DFT results

InGaAs (In content 31.25%)–In0.4375Al0.5625As0.5P0.5 heterointerface (substrate: In0.2Ga0.8As(001)) / HSE06 + spin-orbit coupling / electron barrier from the first layer into the second: 0.592 eV / hole barrier from the first layer into the second: 0.554 eV / calculated first layer's gap: 0.826 eV / calculated second layer's gap: 1.97 eV